First-principles data

compound & symmetry & method & formation energy [eV atom⁻¹] \\
\hline
Hg₄TeSe₂S & P-42m & PW91 & -0.30 \\